| Compound | Space group | Case | Theory | Result | experiment |
|---|---|---|---|---|---|
| ZnPt$_3$O$_7$ | R$\bar{3}$ | - | HSE06 | calculated bandgap 3.14 eV | - |
| CrO$_2$ | Pbca | - | r2SCAN | ρ 4.74 g/cm^3; formation energy ΔE$_{cp}$ relative to the most competing phases 62 meV atom⁻¹; cohesive energy E$_c$ 5.18 eV atom⁻¹ | CrO2 (P42/mnm): cohesive energy = 5.16 eV per atom; CrO2 (tetragonal, P42/mnm): density = 4.89 g/cm³ (298 K) |
| BeTe | P63mc | interstitial H | r2SCAN, against HSE06's band edges | donor level below the CBM 2.13 eV; ionisation energy of the defect's deepest level with respect to the closer band edge 0.76 eV; acceptor charge transition level referenced to the VBM 0.76 eV; E$_f$(H_i⁺, E$_F$ = E$_{VBM}$) 1.63 eV | - |
| Ba$_2$Ti$_3$VAs$_4$O$_2$ | Cmmm | - | r2SCAN | atomic volume 19.9 Å^3/atom | - |
| LiBaAgSnS$_4$ | I$\bar{4}$ | (301)-oriented surface | r2SCAN+rVV10 | surface energy σ 0.69 J m⁻² | - |
| TaNbC$_2$ | P6$_3$/mmc | O at infinite dilution | r2SCAN | C-site substitutional solution enthalpy of O -3.20 eV; C-site substitutional solution enthalpy of O at solute saturation 0.66 eV; relaxation volume of O on the C site 0.8 Å³ | - |
| Ir2TeS3 | Pnma | - | r2SCAN+rVV10 | ρ 8.90 g/cm^3; formation energy ΔE$_{cp}$ relative to the most competing phases 49 meV atom⁻¹; cohesive energy E$_c$ 4.92 eV atom⁻¹ | - |
| TiBeP | P63/mmc | (10-14) surface | r2SCAN | surface energy σ 0.80 J m⁻² | - |